First-principles data

r2SCAN+rVV10 predicts that Sn₃Li₂O₇ (P1̄, triclinic) has a crystallographic density Dx of 5.64 g/cm3, an energy relative to competing phases of 133 meV/atom and a cohesion energy of 4.70 eV per atom.
DFT-r2SCAN gives NaSbS₂ (R3, rhombohedral) an elastic shear modulus of 8 GPa and a Young's modulus E of 19 GPa.
DFT-r2SCAN gives a CoBiS(100) slab (P2₁3, cubic) a r2SCAN energy change on adsorption of H₂ without dissociation of -0.48 eV.
r2SCAN+rVV10 predicts that Al₂BaAs₂ (P2₁/c, monoclinic) has an elastic shear modulus of 28 GPa and a Young's modulus E of 70 GPa.